We ran r²SCAN on LiN₃Si₂ (space group P3₁) and found that its formation energy is -1.31 eV/atom.
When B₆SiTa₂Zr₂ (space group P6̄m2) is calculated with r²SCAN, the formation energy is -0.85 eV/atom.
When Ba₃Cd₂F₄Sb₂ (space group I4/mmm) is calculated with r²SCAN+rVV10, the formation energy is -2.63 eV/atom.
We ran r²SCAN on intermetallic CaSc₆Bi₃ (space group P4mm) and found that its formation energy is -0.47 eV/atom.
We ran r²SCAN on the hafnium tantalum carbide HfTaC (space group R3̄m) and found that its formation energy is -0.69 eV/atom.
We ran r²SCAN on the calcium lead titanium oxide Ca₂PbTiO₆ (space group P2₁/c) and found that its formation energy is -2.67 eV/atom.
We ran vdW-DF-cx on the magnesium titanium nitride MgTi₂N₂ (space group P3̄m1) and found that its formation energy is -1.06 eV/atom.
When ordered Zr₀.₅Ti₀.₅W₄ (space group P4/m) is calculated with r²SCAN, the formation energy is 0.01 eV/atom.